Compound  Symmetry  System  Theory  Remark  Result
IrAl₈  I4/mmm, #139  -  DFT (r2SCAN)  -  density 4.960 g/cm³; mean distance to the nearest neighbour 2.706 Å; lattice constant a 8.352 Å; lattice constant c 3.916 Å; mean distance from the Al site to its 12 nearest neighbours 2.787 Å
Nb2VMo  P4/mmm  -  MACE-MPA-0 (machine-learned potential)  -  bulk modulus 188 GPa
CGa₄F₆O  R3m, #160  external pressure of 1 GPa  r2SCAN+D3(BJ)  -  volume 16.6 Å³ per atom
CdHg₇S₅Se₃  P3m1, #156  -  WC  -  computed band gap 0.00 eV
ordered GeSe₀.₂₅Te₀.₇₅  Pm, #6  -  hybrid DFT (HSE06)  -  volume 26.6 Å³ per atom
ordered ScTe₀.₇₅Se₀.₂₅  Pm3̄m, #221  Imma ordering, 50% unlike pairs  PET-MAD-S 1.6 (machine-learned potential)  -  shear modulus (Hill average) 31.98 GPa; Young's modulus (Hill average) 83.49 GPa; highest zone-centre vibration of the computed cell 226.0 cm⁻¹; energy relative to the Cmmm order 40.92 meV/atom; Poisson's ratio (Hill average) 0.305; longitudinal speed of sound in a polycrystal 4.559 km/s
SnNi₅  P6̄2m, #189  -  DFT (r2SCAN)  doubtful; without LO-TO splitting  highest zone-center phonon 272 cm⁻¹
Li2MgCl4  Cmmm  -  DFT (r2SCAN)  -  computed smallest direct gap 6.806 eV
Mn₂SiSe₄  I4̄2m, #121  -  PET-OMat-S (machine-learned potential)  doubtful: it relaxed to a cell whose proportions differ from the given one's by over 8%  lowest optical phonon at the zone centre (negative if imaginary) 62.58 cm⁻¹
CoAu₂CuBi₂  C2/m, #12  -  DFT (PBEsol)  -  formation energy 0.10 eV per atom
TiMo₅Ir₂  P4̄m2, #115  -  SevenNet-l3i5 (machine-learned potential)  -  volume 15.7 Å³ per atom
Mg₃CdPbSeTe₄  Cm, #8  -  DFT-LDA  -  hole mass (harmonic mean over directions) 1.354 m_e
SrCoZnGa₂  P4/mmm, #123  -  DFT (PBEsol)  -  volume 19.2 Å³ per atom
SnBi₃O₇  C222₁, #20  -  MACE-MPA-0 (machine-learned potential)  without LO-TO splitting  highest zone-center phonon 641 cm⁻¹
TaW₃S₄Se₄  Imm2, #44  -0.8% equibiaxial strain in (010)  rVV10  -  volume 20.1 Å³ per atom
GaB₃N₄  Imm2, #44  external pressure of 4 GPa  r2SCAN+D3(BJ)  -  lattice constant a 2.632 Å; lattice constant b 12.30 Å; lattice constant c 4.725 Å; density 3.434 g/cm³; mean distance to the nearest neighbour 1.495 Å; shortest distance from B to its first shell of neighbours 1.345 Å
FeCoPtNi  Pmmm  -  MACE-MPA-0 (machine-learned potential)  -  shear modulus (Hill average) 101.9 GPa; Young's modulus (Hill average) 262.5 GPa; Poisson's ratio (Hill average) 0.288; longitudinal speed of sound in a polycrystal 5.308 km/s; transverse speed of sound in a polycrystal 2.898 km/s; elastic Debye temperature 413.4 K
SnGe₄Se₃Te₂  I4mm, #107  -  DFT-LDA  -  computed band gap 0.23 eV
FePt₂Ga  I4/mmm, #139  -2% axial strain in the [001] direction  OFR2  -  density of states within about 0.2 eV of the Fermi level 0.476 states/eV per atom; mean Fermi velocity 4.660 10⁵ m/s; spin polarisation near the Fermi level -53.57 %; largest spin moment on one atom 2.964 μB
As₂Sb₂Se₃Te₃  Pm, #6  -  DFT (PBEsol)  -  formation energy 0.02 eV per atom
ScTaNb  P3m1, #156  -  WC  -  density of states within about 0.2 eV of the Fermi level 1.209 states/eV per atom; mean Fermi velocity 2.954 10⁵ m/s
Zr₄MoGa₃  I4/mcm, #140  -  hybrid DFT (HSE06)  -  computed band gap 0.00 eV
MgHgZn2S3Se  Cm  -  hybrid DFT (HSE06)  -  mean distance from the Mg site to its 4 nearest neighbours 2.472 Å
Fe₄PtNi  P6/mmm, #191  -  DFT (PBEsol)  -  density of states within about 0.2 eV of the Fermi level 1.260 states/eV per atom; spin polarisation near the Fermi level 34.19 %; largest spin moment on one atom 1.833 μB; orbital moment of the most magnetic element 0.045 μB
IrRe₃  Pm3̄m, #221  -  hybrid DFT (HSE06)  doubtful  density of states within about 0.2 eV of the Fermi level 0.502 states/eV per atom; mean Fermi velocity 7.747 10⁵ m/s
NbCrMo2C2N2  P-3m1  +3% uniaxial strain along [11-20], other dimensions held  DFT (PBEsol)  -  computed band gap 0.00 eV
CrCo₈  I4/mmm, #139  -  DFT (PBEsol)  doubtful  density of states within about 0.2 eV of the Fermi level 1.251 states/eV per atom; spin polarisation near the Fermi level -55.73 %; largest spin moment on one atom 1.600 μB
Pb₂Zn₂Se₃Te  P3m1, #156  -  BEEF-vdW  -  electron effective mass 0.66 electron masses
TiCo₂IrSi₅  P3m1, #156  -0.5% equibiaxial strain in (0001)  DFT (r2SCAN)  -  volume 13.9 Å³ per atom
Ca6Sc2O  Fm-3m  -  DFT (PBEsol)  -  formation energy -0.42 eV per atom
Pt3Cu2  R-3m  -  DFT (PBEsol)  -  formation energy -0.12 eV per atom
SbSeBr  P3m1, #156  P3m1 ordering, 38% unlike pairs  rev-vdW-DF2  -  energy relative to the P63mc order 3.926 meV/atom